First-principles data

monoclinic AgBi₃Te₅ in C2/m
functional: r²SCAN+rVV10
mean Bader charge (Ag): 0.22 e
mean Bader charge (Bi): 0.77 e
mean Bader charge (Te): -0.51 e

Ga4Sn in I4/mmm
functional: r²SCAN
interband ε2 (0.5 eV): 123
interband ε2 (0.75 eV): 132
interband ε2 (1 eV): 82
interband ε2 (1.25 eV): 75
interband ε2 (1.5 eV): 68
interband ε2 (2 eV): 32